Formula	Space group	Functional	Result
monoclinic CaSHCl	C2/m	r2SCAN+rVV10	electrons per atom (filled shells, H 1s) 0.6; band centre from the valence band top (filled shells, H 1s) -5.83 eV; electrons per atom (filled shells, S 3p) 5.0; band centre from the valence band top (filled shells, S 3p) -1.55 eV; electrons per atom (filled shells, Cl 3p) 5.8; band centre from the valence band top (filled shells, Cl 3p) -2.48 eV
La2ZnIn8	P4/mmm	r2SCAN	electrons per atom (filled shells, La 5d) 2.5; band centre from the Fermi level (filled shells, La 5d) -2.30 eV; electrons per atom (filled shells, La 4f) 0.2; band centre from the Fermi level (filled shells, La 4f) -1.14 eV; electrons per atom (filled shells, Zn 3d) 9.9; band centre from the Fermi level (filled shells, Zn 3d) -7.90 eV
rhombohedral PdSr2Ge	R3m	r2SCAN+rVV10	electrons per atom (filled shells, Pd 4d) 9.5; band centre from the Fermi level (filled shells, Pd 4d) -3.23 eV; electrons per atom (filled shells, Ge 4s) 1.6; band centre from the Fermi level (filled shells, Ge 4s) -8.38 eV; electrons per atom (filled shells, Ge 4p) 3.7; band centre from the Fermi level (filled shells, Ge 4p) -2.17 eV
tetragonal SnAlAg2S4	I-4	r2SCAN	electrons per atom (filled shells, S 3p) 4.8; band centre from the Fermi level (filled shells, S 3p) -3.99 eV
rhombohedral UInTl2I6	R3	r2SCAN+U	electrons per atom (filled shells, U 6d) 1.8; electrons per atom (filled shells, U 5f) 3.2; band centre from the valence band top (filled shells, U 5f) -0.21 eV; electrons per atom (filled shells, I 5p) 5.3; band centre from the valence band top (filled shells, I 5p) -2.48 eV
monoclinic C14H15N3OS	P2_1	r2SCAN+rVV10	electrons per atom (filled shells, C 2p) 2.8; band centre from the valence band top (filled shells, C 2p) -5.46 eV; electrons per atom (filled shells, H 1s) 0.7; band centre from the valence band top (filled shells, H 1s) -6.07 eV; electrons per atom (filled shells, O 2p) 4.7; band centre from the valence band top (filled shells, O 2p) -3.26 eV
C14H17ClO3S	P21	r2SCAN+rVV10	electrons per atom (filled shells, S 3p) 4.0; band centre from the valence band top (filled shells, S 3p) -1.99 eV; electrons per atom (filled shells, Cl 3p) 5.2; band centre from the valence band top (filled shells, Cl 3p) -2.54 eV
orthorhombic Pt3Ta2S8	Pbam	r2SCAN	electrons per atom (filled shells, Pt 5d) 8.5; band centre from the valence band top (filled shells, Pt 5d) -3.42 eV; electrons per atom (filled shells, Ta 5d) 3.7; electrons per atom (filled shells, S 3p) 4.4; band centre from the valence band top (filled shells, S 3p) -3.35 eV
hexagonal AuLaCa	P-62m	r2SCAN	electrons per atom (filled shells, La 5d) 2.5; band centre from the Fermi level (filled shells, La 5d) -1.38 eV; electrons per atom (filled shells, La 4f) 0.1; band centre from the Fermi level (filled shells, La 4f) -1.50 eV; electrons per atom (filled shells, Au 5d) 9.7; band centre from the Fermi level (filled shells, Au 5d) -4.79 eV
orthorhombic Ti2YO5	Pmmn	r2SCAN+U	electrons per atom (filled shells, Y 4d) 1.1; band centre from the Fermi level (filled shells, Y 4d) -6.12 eV; electrons per atom (filled shells, Ti 3d) 2.1; band centre from the Fermi level (filled shells, Ti 3d) -5.24 eV; electrons per atom (filled shells, O 2p) 4.9; band centre from the Fermi level (filled shells, O 2p) -5.67 eV
rhombohedral MnCsICl2	R-3m	r2SCAN+U+rVV10	electrons per atom (filled shells, Cl 3p) 5.7; band centre from the valence band top (filled shells, Cl 3p) -2.92 eV
orthorhombic ordered Hf0.5Zr0.5Rh	Amm2	r2SCAN	electrons per atom (filled shells, Hf 5d) 2.8; band centre from the Fermi level (filled shells, Hf 5d) -2.67 eV; electrons per atom (filled shells, Zr 4d) 2.9; band centre from the Fermi level (filled shells, Zr 4d) -2.64 eV; electrons per atom (filled shells, Rh 4d) 8.3; band centre from the Fermi level (filled shells, Rh 4d) -3.00 eV
tetragonal Co2TiSc	P4/mmm	r2SCAN	electrons per atom (filled shells, Sc 3d) 2.1; band centre from the Fermi level (filled shells, Sc 3d) -2.15 eV; electrons per atom (filled shells, Ti 3d) 2.9; band centre from the Fermi level (filled shells, Ti 3d) -2.03 eV; electrons per atom (filled shells, Co 3d) 7.8; band centre from the Fermi level (filled shells, Co 3d) -2.18 eV
orthorhombic GaPt2La	Pnma	r2SCAN	electrons per atom (filled shells, Ga 4s) 1.2; band centre from the Fermi level (filled shells, Ga 4s) -7.10 eV; electrons per atom (filled shells, Ga 4p) 2.2; band centre from the Fermi level (filled shells, Ga 4p) -3.40 eV
monoclinic HgAg2GeTe3S	Cm	r2SCAN+rVV10	electrons per atom (filled shells, Ag 4d) 9.8; band centre from the valence band top (filled shells, Ag 4d) -3.94 eV; electrons per atom (filled shells, Hg 5d) 10; band centre from the valence band top (filled shells, Hg 5d) -7.15 eV; electrons per atom (filled shells, Ge 4s) 1.4; band centre from the valence band top (filled shells, Ge 4s) -9.81 eV
YSc2Mg	I4/mmm	r2SCAN	electrons per atom (filled shells, Y 4d) 2.5; band centre from the Fermi level (filled shells, Y 4d) -1.03 eV; electrons per atom (filled shells, Sc 3d) 1.8; band centre from the Fermi level (filled shells, Sc 3d) -0.77 eV
tetragonal Cu2AcLa3O8	P4mm	r2SCAN+U	electrons per atom (filled shells, La 5d) 1.2; band centre from the valence band top (filled shells, La 5d) -1.99 eV; electrons per atom (filled shells, La 4f) 0.2; band centre from the valence band top (filled shells, La 4f) -1.03 eV; electrons per atom (filled shells, Cu 3d) 9.3; band centre from the valence band top (filled shells, Cu 3d) -3.91 eV
In2GaAlSe6	C2/c	r2SCAN+rVV10	electrons per atom (filled shells, In 5s) 1.0; band centre from the valence band top (filled shells, In 5s) -5.69 eV; electrons per atom (filled shells, In 5p) 1.6; electrons per atom (filled shells, Ga 4s) 1.0; band centre from the valence band top (filled shells, Ga 4s) -7.11 eV; electrons per atom (filled shells, Ga 4p) 1.7
trigonal CoBiSeO6	P-31c	r2SCAN+U	electrons per atom (filled shells, Bi 6s) 1.8; band centre from the valence band top (filled shells, Bi 6s) -8.18 eV; electrons per atom (filled shells, Bi 6p) 1.1; band centre from the valence band top (filled shells, Bi 6p) -4.59 eV; electrons per atom (filled shells, Co 3d) 7.1; band centre from the valence band top (filled shells, Co 3d) -2.24 eV
triclinic CoSb2F12	P-1	r2SCAN+U+rVV10	electrons per atom (filled shells, F 2p) 5.6; band centre from the valence band top (filled shells, F 2p) -3.27 eV
rhombohedral Ga2Fe2V3	R-3m	r2SCAN	electrons per atom (filled shells, V 3d) 4.0; band centre from the Fermi level (filled shells, V 3d) -1.92 eV; electrons per atom (filled shells, Fe 3d) 6.9; band centre from the Fermi level (filled shells, Fe 3d) -2.50 eV; electrons per atom (filled shells, Ga 4s) 1.2; band centre from the Fermi level (filled shells, Ga 4s) -7.73 eV
tetragonal ordered Mg2.5Zn0.5PdIn	P4/mbm	r2SCAN	electrons per atom (filled shells, In 5p) 3.0; band centre from the Fermi level (filled shells, In 5p) -2.71 eV
monoclinic Rh2Ni2Fe3	C2/m	r2SCAN	electrons per atom (filled shells, Fe 3d) 6.6; band centre from the Fermi level (filled shells, Fe 3d) -3.08 eV; electrons per atom (filled shells, Ni 3d) 8.8; band centre from the Fermi level (filled shells, Ni 3d) -2.15 eV; electrons per atom (filled shells, Rh 4d) 8.4; band centre from the Fermi level (filled shells, Rh 4d) -2.98 eV
rhombohedral Sc8C3ON3	R-3m	r2SCAN	electrons per atom (filled shells, Sc 3d) 1.6; band centre from the Fermi level (filled shells, Sc 3d) -2.22 eV; electrons per atom (filled shells, C 2p) 3.4; band centre from the Fermi level (filled shells, C 2p) -1.43 eV; electrons per atom (filled shells, O 2p) 5.0; band centre from the Fermi level (filled shells, O 2p) -5.69 eV
tetragonal Ga2Er3	I4/mcm	r2SCAN	electrons per atom (filled shells, Er 5d) 2.0; band centre from the Fermi level (filled shells, Er 5d) -1.70 eV; electrons per atom (filled shells, Ga 4s) 1.1; band centre from the Fermi level (filled shells, Ga 4s) -6.20 eV; electrons per atom (filled shells, Ga 4p) 2.5; band centre from the Fermi level (filled shells, Ga 4p) -1.60 eV
cubic K2FrSb	Fm-3m	r2SCAN+rVV10	electrons per atom (filled shells, K 3p) 6.0; band centre from the valence band top (filled shells, K 3p) -14.95 eV; electrons per atom (filled shells, Sb 5s) 1.8; band centre from the valence band top (filled shells, Sb 5s) -7.21 eV; electrons per atom (filled shells, Sb 5p) 4.8; band centre from the valence band top (filled shells, Sb 5p) -0.42 eV
monoclinic AgPd8Te2	Cm	r2SCAN	electrons per atom (filled shells, Pd 4d) 9.4; band centre from the Fermi level (filled shells, Pd 4d) -2.64 eV; electrons per atom (filled shells, Ag 4d) 9.9; band centre from the Fermi level (filled shells, Ag 4d) -4.00 eV; electrons per atom (filled shells, Te 5s) 1.7; band centre from the Fermi level (filled shells, Te 5s) -12.86 eV
orthorhombic SnAlNb6	Amm2	r2SCAN	electrons per atom (filled shells, Nb 4d) 4.3; band centre from the Fermi level (filled shells, Nb 4d) -1.98 eV; electrons per atom (filled shells, Al 3p) 2.3; band centre from the Fermi level (filled shells, Al 3p) -2.56 eV; electrons per atom (filled shells, Sn 5s) 1.2; band centre from the Fermi level (filled shells, Sn 5s) -8.62 eV
monoclinic Co2Sc2Si2C	C2/m	r2SCAN	electrons per atom (filled shells, Sc 3d) 1.9; band centre from the Fermi level (filled shells, Sc 3d) -2.59 eV; electrons per atom (filled shells, Co 3d) 7.9; band centre from the Fermi level (filled shells, Co 3d) -2.69 eV; electrons per atom (filled shells, Si 3p) 3.1; band centre from the Fermi level (filled shells, Si 3p) -3.78 eV
triclinic Ba2ZnScB3O9	P-1	r2SCAN	electrons per atom (filled shells, Ba 5p) 5.9; band centre from the valence band top (filled shells, Ba 5p) -10.40 eV; electrons per atom (filled shells, Zn 3d) 9.9; band centre from the valence band top (filled shells, Zn 3d) -4.20 eV; electrons per atom (filled shells, Sc 3d) 1.2; band centre from the valence band top (filled shells, Sc 3d) -3.08 eV
monoclinic AmBi3S6	P2_1/m	r2SCAN+rVV10	electrons per atom (filled shells, Bi 6s) 1.9; band centre from the Fermi level (filled shells, Bi 6s) -10.17 eV; electrons per atom (filled shells, Bi 6p) 2.2; electrons per atom (filled shells, Am 6d) 2.0; electrons per atom (filled shells, Am 5f) 6.3; band centre from the Fermi level (filled shells, Am 5f) -0.88 eV
tetragonal Cu6Mg2P5	I4/mmm	r2SCAN	electrons per atom (filled shells, Cu 3d) 9.7; band centre from the Fermi level (filled shells, Cu 3d) -3.92 eV; electrons per atom (filled shells, P 3p) 4.3; band centre from the Fermi level (filled shells, P 3p) -5.02 eV